Simulation summary

Formula & Space group & System & Functional & Remark & Result \\
\hline
Ca$_2$BiAs(110) surface & P4/mmm & 7.5 Å thin film & HSEsol & - & electronic density of states near the Fermi level (within about 0.2 eV) 0.468 states/eV per atom \\
TiFe$_3$Al$_2$(101) surface & P4/mmm & 10.9 Å thin film & PBEsol & doubtful & electronic density of states near the Fermi level (within about 0.2 eV) 0.805 states/eV per atom; spin polarization around the Fermi energy 5.52 %; highest spin moment of any atom 2.405 μB \\
Y$_2$IrGe & - & slab cut parallel to the (010) plane, slab thickness of about 8 Å, indexed in the ordered cell, Ir atoms nearest the surface replaced with Ni & LDA & - & electronic density of states near the Fermi level (within about 0.2 eV) 0.664 states/eV per atom \\
V$_2$MoGe$_6$(001) surface & C222 & 13.2 Å thin film & r2SCAN & - & electronic density of states near the Fermi level (within about 0.2 eV) 0.595 states/eV per atom; spin polarization around the Fermi energy 15.63 %; highest spin moment of any atom 1.928 μB \\
Pd$_4$AgSn(100) surface & C2/m & 8.4 Å thin film & PBEsol & - & electronic density of states near the Fermi level (within about 0.2 eV) 0.486 states/eV per atom \\
VMo$_4$ & C2/m & - & rMS-RPBEl & - & electronic density of states near the Fermi level (within about 0.2 eV) 0.517 states/eV per atom \\
RuNi$_2$Cu$_2$(0001) surface & R$\bar{3}$m & 10.2 Å thin film & vdW-DF3-opt1 & - & electronic density of states near the Fermi level (within about 0.2 eV) 0.840 states/eV per atom \\
VSn$_2$Se$_6$ & R$\bar{3}$ & nanosheet, 2-layer slab & LDA & doubtful: the cells may differ in a second way, such as a distortion that only some of them made, so their differences needn't come from the stated change & electronic density of states near the Fermi level (within about 0.2 eV) 0.275 states/eV per atom \\